Simulation summary

1. MgCdS2 (No. 160), +1% uniaxial strain along [0001]: WC calculated minimum direct energy gap 1.897 eV
2. AlBN2 (No. 115), +0.75% biaxial strain in the (110) plane: PBEsol calculated minimum direct energy gap 2.922 eV
3. HfTiSe6 (No. 6): r2SCAN+D3(BJ) calculated minimum direct energy gap 0.560 eV
4. MgCd2WO6 (No. 146): rSCAN calculated minimum direct energy gap 3.066 eV
5. CdZn5Te6 (No. 160): vdW-DF2 calculated minimum direct energy gap 0.184 eV
6. Ag2CdSiTe4 (No. 121): HSE06 calculated minimum direct energy gap 1.104 eV
7. ScGaN2 (No. 166): evGW0@r2SCAN calculated minimum direct energy gap 4.281 eV
8. Mg3Cd2Se5 (No. 166): r2SCAN calculated minimum direct energy gap 1.767 eV
9. CsRbAuBr (No. 216): HSE06 calculated minimum direct energy gap 3.896 eV
10. BeCd2Te3 (No. 156): HSE06 calculated minimum direct energy gap 1.902 eV
11. Al4As3Sb (No. 160): B3LYP calculated minimum direct energy gap 1.933 eV
12. MgZnPbSnS4 (No. 10), -1.2% uniaxial strain along [010]: HSE06 calculated minimum direct energy gap 0.847 eV